First-principles data

Within r2SCAN, hexagonal Nb$_{2}$IrAl$_{3}$ (space group P6$_{3}$/mmc) is found to have a magnetization M of 0.00 μB/atom.
UOF4 (space group R3m) was studied in r2SCAN, where its magnetization M equals 0.00 μB/atom.
monoclinic PbSn$_{3}$O$_{8}$ (space group P2$_{1}$/c) was studied in r2SCAN+rVV10, where its magnetization M equals 0.00 μB/atom.
V2CrSi3B3 (space group Cmcm) was studied in PBE, where its magnetization M equals 0.00 μB/atom.
Within r2SCAN+rVV10, orthorhombic NbCoB$_{2}$ (space group Pnma) is found to have a magnetization M of 0.00 μB/atom.
Within r2SCAN+rVV10, rhombohedral GeI$_{3}$Cl (space group R3m) is found to have a magnetization M of 0.00 μB/atom.
Within HSEsol, KZnP (space group P213) is found to have a magnetization M of 0.00 μB/atom.
monoclinic Cu$_{2}$SnBr$_{6}$ (space group C2/m) was studied in r2SCAN+rVV10, where its magnetization M equals 0.00 μB/atom.